Si in the symmetric tilt Σ3(111)/[1-10] GB of fcc Ir, solute concentration at the boundary of 1 atom/0.77 nm² by PBEsol (remark: the same calculation in r2SCAN missed its lab check) -> lowest segregation energy, referenced to a substitutional site in bulk Ir (negative values favour segregation) -0.12 eV